With r2SCAN meta-GGA, we obtain for K4CdSbAs [R3m] a shear modulus G of 7 GPa and a Young's modulus of 17 GPa. With r2SCAN meta-GGA, we obtain for tetragonal FeCuYBaO5 [P4mm] a shear modulus G of 66 GPa and a Young's modulus of 168 GPa. Calculations on the tetragonal V3Ti2H (001) surface [I-4m2] with r2SCAN meta-GGA yield a surface energy σ of 1.73 J/m². Calculations on orthorhombic SnZnCuCrVMg [Cmcm] with r2SCAN meta-GGA yield a volume per atom of 16.3 Å3/atom. Calculations on tetragonal ordered AgGa0.5Al0.5S2 [I-4] with the RPA on formation and cohesion (on r²SCAN's orbitals) yield a RPA atomization energy per atom of 3.59 eV atom⁻¹ and a ΔEf^RPA of -0.80 eV atom⁻¹. Calculations on orthorhombic VHfO3 [Pnma] with r²SCAN+U yield a total magnetic moment per atom of 0.00 μB per atom. In experiments on MnP (Pnma), the density is 5.706 g/cm³ (X-ray). With GGA-PBEsol, we obtain for orthorhombic MnP (manganese phosphide) [Pnma] a crystallographic density Dx of 6.41 g/cm^3, an energy above the lowest-energy combination of other phases of -97 meV per atom and a density of states at the Fermi level of 0.86 per eV per atom. With r²SCAN+rVV10, we obtain for monoclinic WTa4SnO14 [Cc] (no spin) a crystallographic density Dx of 8.46 g/cm^3 and an E_coh per atom of 7.07 eV atom⁻¹. With r2SCAN meta-GGA, we obtain for Cu2TiO4 [P21/c] a heat of formation of -1.78 eV atom⁻¹. Calculations on monoclinic NbAgSiS4 [Pm] with r²SCAN+rVV10 yield a crystallographic density Dx of 4.19 g/cm^3, an energy above the lowest-energy combination of other phases of 35 meV per atom, an E_coh per atom of 4.70 eV atom⁻¹ and a density of states at the Fermi level of 0.16 per eV per atom. Calculations on monoclinic Sn3O2 [P21] with r²SCAN+rVV10 yield a volume per atom of 20.9 Å3/atom. Calculations on orthorhombic Al5Fe2Ge3 [Pmma] with r2SCAN meta-GGA yield a volume per atom of 16.3 Å3/atom.